First-principles data

1. iPrOH adsorbed on α-quartz SiO2(0001) with 9.7 geminal silanols per nm², not dissociated, surface concentration 0.70E14 cm-2: RPBE-D3//r2SCAN+rVV10 (remark: the same calculation in r2SCAN+rVV10 missed its lab check) adsorbate binding energy Eb (more negative = stronger binding) -0.60 eV